Calculated properties

NiIrO4 (space group I4_1md, #109) | r2SCAN+U | main component Vzz of the EFG tensor at Ir: -22.9 ×10²¹ V/m² | asymmetry parameter of the electric field gradient at Ir: 0.54